## Ba2TaAs3 (Cmcm)
r²SCAN+rVV10 results
remark: metallic, and in good metals electrons carry most of the heat
Pugh's ductility index (B/G): 2.03
longitudinal wave velocity: 3.61 km s⁻¹
shear wave velocity: 1.97 km s⁻¹
average elastic wave velocity vm: 2.20 km s⁻¹
characteristic Debye temperature Θ: 215 K
minimal lattice thermal conductivity (k_min): 0.45 W m-1 K-1

## MgNiTi2O6 (R3)
r²SCAN+U shifted to the HSE06 gap results
ordinary refractive index at 589 nm: 2.26
refractive index for 589 nm light polarised parallel to the c-axis: 2.10